First-principles data

formula  case  functional  remark  ¹¹⁵In quadrupolar coupling constant C_Q [MHz]  η (EFG)
amorphous InGaZnO4  In atom (with a share of the trapped electrons; neighbours O at 2.20, 2.20, 2.21 and 2.29 Å; nearest metal Zn at 2.64 Å; 1.67 Å from the defect) at an O vacancy (charge 0; the missing O was bonded to 1 In, 1 Ga and 2 Zn; nearest metals In at 1.7 Å, Zn at 1.9 Å, Zn at 2.1 Å, Ga at 2.6 Å and In at 3.3 Å)  LAK on r2SCAN geometries  such values missed their lab check, which had only other elements; a learned potential made the glass  -168  0.46